DFT results

r2SCAN run on NiPt₂B (space group Pnma) finished: volume = 12 Å³ per atom
HSE06 run on La₁₂BiNb₃O₂₈ (space group P1) finished: volume = 16 Å³ per atom
HSE06 run on BaLaMgTaO₆ (space group R3) finished: volume = 13 Å³ per atom
HSE06 run on LiZr2Sn3SbO13 (space group P21) finished: volume = 12 Å³ per atom
r2SCAN run on Ni₁₁Ge₃Si₃ (space group Pmn2₁) finished: volume = 11 Å³ per atom
PBE0 run on Ba₇Ca₈Ni(O₂)₁₆ (space group P1), ISPIN = 1 finished: volume = 15 Å³ per atom
r²SCAN+U run on Ga2Mo3O12 (space group R-3c) finished: volume = 17 Å³ per atom
HSEsol run on MgAl₂P₂S (space group Pmn2₁) finished: volume = 21 Å³ per atom